ordered Sn$_{0.25}$Si$_{0.75}$ [Pmma], -3% [001] uniaxial strain, lateral dimensions fixed
functional: LDA
D(E) averaged from about 0.2 eV below to about 0.2 eV above E$_F$: 0.112 states/eV per atom

CsF$_2$ [I4/mmm]
functional: HSE06
D(E) averaged from about 0.2 eV below to about 0.2 eV above E$_F$: 0.401 states/eV per atom
mean carrier speed at the Fermi energy: 5.769 10⁵ m/s

TiPt$_3$In$_2$ [P4/mmm]
functional: optB86b-vdW
D(E) averaged from about 0.2 eV below to about 0.2 eV above E$_F$: 0.372 states/eV per atom

Li$_3$BiSe$_4$ [Cmmm]
functional: HSE06
D(E) averaged from about 0.2 eV below to about 0.2 eV above E$_F$: 0.161 states/eV per atom

Pb4SSeTe2 [P3m1], on the lattice of Hg4SSeTe2
functional: PBEsol
D(E) averaged from about 0.2 eV below to about 0.2 eV above E$_F$: 0.297 states/eV per atom

Pd$_7$In [Fm$\bar{3}$m]
functional: HSE06
remark: doubtful
D(E) averaged from about 0.2 eV below to about 0.2 eV above E$_F$: 0.941 states/eV per atom

Ba5In [P4/mmm], -2.4% biaxial strain in the (100) plane
functional: TASK
D(E) averaged from about 0.2 eV below to about 0.2 eV above E$_F$: 1.068 states/eV per atom

Au$_2$Pt [Immm]
functional: MS1
D(E) averaged from about 0.2 eV below to about 0.2 eV above E$_F$: 0.415 states/eV per atom
mean carrier speed at the Fermi energy: 7.786 10⁵ m/s
orientationally averaged unscreened plasma frequency: 6.862 eV
(ρλ)_avg over directions: 9.340 10⁻¹⁶ Ω m²

TaNb [Cmme], on the lattice of TaW
functional: MS-PBEl
D(E) averaged from about 0.2 eV below to about 0.2 eV above E$_F$: 1.322 states/eV per atom
mean carrier speed at the Fermi energy: 4.797 10⁵ m/s

TiTa$_2$C$_2$ [Immm]
functional: HSE06
D(E) averaged from about 0.2 eV below to about 0.2 eV above E$_F$: 0.326 states/eV per atom
isotropic shear modulus μ (Hill approximation): 125.7 GPa
polycrystalline Young's modulus (Hill): 319.8 GPa
ν (Hill average): 0.272
polycrystalline longitudinal sound velocity: 5.929 km/s
polycrystalline transverse sound velocity: 3.317 km/s

ScRhAu$_2$ [P4/mmm], +3% uniaxial deformation along [110]
functional: LDA
D(E) averaged from about 0.2 eV below to about 0.2 eV above E$_F$: 0.124 states/eV per atom
total energy per atom referenced to zero strain: 5.704 meV/atom
longitudinal stress in uniaxial tension (+) or compression (−): 4.058 GPa

PtMnTe4 [P2/m]
functional: rVV10
remark: not the ground state
D(E) averaged from about 0.2 eV below to about 0.2 eV above E$_F$: 0.557 states/eV per atom
spin polarization near the Fermi level: -13.67 %
maximum atom-resolved spin moment: 3.101 μ_B